First-principles data

Compound	Symmetry	Case	Functional	net magnetization [μB/atom]
half-Heusler ZrCoSb	F-43m	on the lattice of ZrCoBi	LDA	0.00